According to PET-OMat-S (machine-learned potential), Au5Sn (space group No. 155) (-3% uniaxial strain parallel to [1-100]) has an E_strain of 1.806 meV per atom and an applied uniaxial stress (σ > 0 for tension) of -1.195 GPa.
According to AM05, WGeSi (space group No. 38) (+1% uniaxial strain parallel to [010]) has an E_strain of 1.842 meV per atom and an applied uniaxial stress (σ > 0 for tension) of 4.200 GPa.
At the non-SCC DFTB (tight binding) level, high cristobalite (SiO2) (+1.2% uniaxial strain parallel to [111]) shows an E_strain of 1.545 meV per atom and an applied uniaxial stress (σ > 0 for tension) of 2.552 GPa.
According to rigid-ion Morse (force field), Mg2TiGeO6 (space group No. 146) (+0.5% equibiaxial strain in (0001)) has an E_strain of 0.676 meV per atom and a mean in-plane normal stress in the tension-positive convention of 2.125 GPa.
At the WC level, MgCu2 (space group No. 139) (+1.5% uniaxial strain parallel to [100]) (remark: doubtful) shows an E_strain of -0.431 meV per atom.
At the r2SCAN meta-GGA level, PbSn4Te5 (space group No. 139) (+1% equibiaxial strain in (100)) shows an E_strain of 1.750 meV per atom and a mean in-plane normal stress in the tension-positive convention of 0.850 GPa.
At the PET-OMat-S (machine-learned potential) level, TiMoSi4 (space group F222) (+1.5% uniaxial strain along [001]) shows an E_strain of 3.419 meV per atom and an applied uniaxial stress (σ > 0 for tension) of 5.209 GPa.
According to MACE-MPA-0 (machine-learned potential), AgIn (space group No. 187) (-2% equibiaxial strain in (11-20)) has an E_strain of 3.281 meV per atom and a mean in-plane normal stress in the tension-positive convention of -1.207 GPa.